Calculations on Ba2Ge3AsF2 (P4mm) (wavelength: 633, thickness: 10) with PBEsol, for the best-conducting or the mean polarisation yield an Epl of the lowest plasmon mode (best-conducting or average polarization) of 8.91 eV. Calculations on CaNiZn2 (Cmcm) with r2SCAN, for the best-conducting or the mean polarisation (remark: above a zero of ε1 at 3.51 eV that is too damped to count) yield an Epl of the lowest plasmon mode (best-conducting or average polarization) of 11.67 eV.